Al₄ZnPt (space group I422, No. 97), +1.6% uniaxial strain along [001] by DFT (LDA) => mean transverse strain -0.466 %
Mo₂WTaSe₈ (space group Pmm2, No. 25) by GFN1-xTB (tight binding) => lowest optical phonon at the zone centre (negative if imaginary) 17.95 cm⁻¹
WC-type NbN by DFT (r2SCAN) => lowest optical phonon at the zone centre (negative if imaginary) 520.2 cm⁻¹
NbAgLi₂O₄ (space group P6̄m2, No. 187), at 8 GPa by rSCAN => calculated band gap 0.00 eV